DFT results

compound	symmetry	system	method	result
CuSbTe2	P3m1	-	r²SCAN+rVV10	bulk modulus 57 GPa
LaPt$_{2}$Si$_{2}$	I4/mmm, no. 139	(102)-oriented surface	DFT-r2SCAN	surface energy 1.1 J/m2